Computed values

We ran rev-vdW-DF2 on C adsorbed at the Ni termination of δ-Ni$_{2}$Si(100) (b < a < c axis convention) in the presence of 5.7 pre-adsorbed CO per nm² (supercell area of 1.05 nm²) and found that its d$_{min}$(C–Ni), adsorbate C to surface Ni is 1.81 Å and its d$_{min}$(C–Si), adsorbate C to surface Si is 1.90 Å.

We ran rev-vdW-DF2 on the CH$_{2}$CNHCH adsorbate on Ni(111) and found that its d$_{min}$(C–Ni), adsorbate C to surface Ni is 1.87 Å, its d$_{min}$(N–Ni), adsorbate N to surface Ni is 2.17 Å, its longest carbon-hydrogen bond length in the adsorbate is 1.11 Å, its longest carbon-nitrogen bond length in the adsorbate is 1.41 Å, its d(N–H) in the adsorbate is 1.03 Å and its intramolecular C–C bond length of the adsorbed species is 1.43 Å.